Computed values

compound  system  functional  remark  ¹³⁹La Fermi contact hyperfine coupling [MHz]  lanthanum-139 axial hyperfine parameter b (with A∥ = a + 2b) [MHz]
hexagonal La₂O₃  complex formed by nitrogen replacing oxygen and an oxygen-site vacancy (N_O–V_O), charge 0, spin 1/2, on the O site with 6 La at a mean 2.73 Å and the O site with 4 La at a mean 2.39 Å, about Cs symmetry, nucleus: La with 6 O at 2.30 to 2.73 Å, with the most spin  HSE  the isotropic part lacks core polarization  140  23.5